With transition-state theory on r2SCAN+rVV10 (no better than guessing on published processes), we obtain for the initial uptake of HfCl4 after the inhibitor 1,2,4-triazole (100 Pa; a full layer wherever it stays) on clean W(110) compared with amorphous SiO2 with an OH density of 4.1 nm⁻² (precursor pressure of 10 Pa) (remark: this method missed its lab check on sticking probabilities; first steps on ideal surfaces, not a film's selectivity; one patch of a glass that a learned potential made; the limits are for a further step that takes 1 s or no time; the slab has a lower form; this approach missed its lab check on selectivity; uptake on W(110) may be too high) a lower bound on the orders of magnitude by which uptake is faster on W(110) than on SiO2 at 350 °C of -1.7 and a log10(uptake rate on W(110) / uptake rate on SiO2) at 350 °C, upper limit of 0.0.